At the HSE06 level, the (1 0 0) tetragonal CoPt8 surface (I4/mmm) (t_film = 16.5 Å) shows a total magnetic moment per atom of 0.60 μB/atom.
According to r2SCAN, the (10-11) surface of RhCo4 (R-3m) (8.8 Å film) has a total magnetic moment per atom of 1.71 μB/atom.
At the r2SCAN level, the (0 0 1) triclinic Mg2CuAs2O8 surface (P-1) (t_film = 6.2 Å) shows a total magnetic moment per atom of 0.08 μB/atom.
At the HSE06 level, rutile MoO2 (P42/mnm) shows a total magnetic moment per atom of 0.67 μB/atom.
According to PBEsol, the (1 1 0) cubic CrMnRuSb surface (F-43m) (t_film = 8.6 Å) (remark: doubtful: the cells may be in different spin or electronic states, so their differences needn't come from the stated change) has a total magnetic moment per atom of 1.03 μB/atom.
According to SCAN+rVV10, CsFeI3 (C2/m) has a total magnetic moment per atom of 0.80 μB/atom.
At the PBEsol level, tetragonal CaCo2As2 (I4/mmm) shows a total magnetic moment per atom of 0.24 μB/atom.
At the vdW-DF2 level, the (001) surface of VCr2Pt8 (Immm) (5.8 Å film) shows a total magnetic moment per atom of 0.60 μB/atom.
According to r2SCAN, the (1 0 0) monoclinic PdNi4 surface (C2/m) (t_film = 10.8 Å) has a total magnetic moment per atom of 0.69 μB/atom.
At the PBEsol level, DyWB4 (Pbam) shows a total magnetic moment per atom of 0.82 μB/atom.
According to LDA, the (001) surface of VCoAs (Pnma) (3.4 Å film) has a total magnetic moment per atom of 0.00 μB/atom.
According to PBEsol, the (1 1 0) tetragonal Sc4CoNi3 surface (P4/mmm) (t_film = 11.0 Å) has a total magnetic moment per atom of 0.00 μB/atom.
At the r²SCAN+rVV10 level, the (1 0 1) tetragonal Sc4TiIn5 surface (P4/mmm) (t_film = 9.3 Å) (remark: doubtful) shows a total magnetic moment per atom of 0.02 μB/atom.
At the HSE03 level, the (110) surface of Fe5PtPd3Ni (P4mm) (7.5 Å film) shows a total magnetic moment per atom of 1.86 μB/atom.
According to HSE06, the (1 1 0) tetragonal Co4Cu surface (I4/m) (t_film = 11.7 Å) (remark: doubtful: the cells may be in different spin or electronic states, so their differences needn't come from the stated change) has a total magnetic moment per atom of 1.61 μB/atom.
According to PBEsol, orthorhombic Pt3Ir2Co (Cmmm) has a total magnetic moment per atom of 0.40 μB/atom.
According to HISS, a thin (100)-oriented layer of TiPd2Sn (~8 Å thick ({110} of the parent tetragonal lattice), outermost Pd replaced by Rh) has a total magnetic moment per atom of 0.27 μB/atom.
According to r2SCAN, the (1 0 1) tetragonal V4FeGe3 surface (I4/mcm) (t_film = 8.5 Å) (remark: doubtful) has a total magnetic moment per atom of 0.35 μB/atom.
According to PBEsol, a (110) film of La5CS4 (about 13 Å thick ({210} on the underlying cubic axes), with Ce for the outermost La) has a total magnetic moment per atom of 0.10 μB/atom.
At the PBEsol level, the (0001) rhombohedral CoTiO3 surface (R-3) (t_film = 9.2 Å) shows a total magnetic moment per atom of 0.60 μB/atom.
According to optPBE-vdW, a thin (100)-oriented layer of Pt4Ni5 (around 8 Å thick, {110} surface in the parent cubic setting, substitutional Co on the outermost Ni sites) has a total magnetic moment per atom of 0.82 μB/atom.
According to HSE06, the (1 1 0) cubic WCrFeAl surface (F-43m) (t_film = 4.1 Å) has a total magnetic moment per atom of 1.10 μB/atom.
According to PBEsol, KRbCoF6 (F-43m) has a total magnetic moment per atom of 0.11 μB/atom.
According to HISS, the (1 1 0) cubic TaMn2Si surface (Fm-3m) (t_film = 8.2 Å) has a total magnetic moment per atom of 0.75 μB/atom.
At the AM05 level, the (11-20) rhombohedral NiPtO3 surface (R-3) (t_film = 10.3 Å) (remark: not the ground state) shows a total magnetic moment per atom of 0.30 μB/atom.
At the PBEsol level, a (100) film of GdVO4 (about 7 Å thick, with Se for the outermost O) shows a total magnetic moment per atom of 1.17 μB/atom.
At the r2SCAN level, the (11-20) trigonal KLiMnCl6 surface (P312) (t_film = 6.2 Å) shows a total magnetic moment per atom of 0.33 μB/atom.
According to PBEsol, tetragonal FeRhCu2 (I-4m2) has a total magnetic moment per atom of 0.88 μB/atom.
At the r2SCAN level, the (1 0 0) tetragonal GdMn2Si2 surface (I4/mmm) (t_film = 5.8 Å) shows a total magnetic moment per atom of 2.97 μB/atom.
At the EV93 level, tetragonal CeIr2Ge2 (P4/nmm) shows a total magnetic moment per atom of 0.13 μB/atom.
At the PBEsol level, a thin (10-10)-oriented layer of CrRh2 (approximately 12 Å thick, with Pd on the outermost Rh sites) shows a total magnetic moment per atom of 0.24 μB/atom.
According to PBEsol, the (1 1 0) tetragonal Ti4NbCo5 surface (P4/mmm) (t_film = 8.2 Å) has a total magnetic moment per atom of 0.01 μB/atom.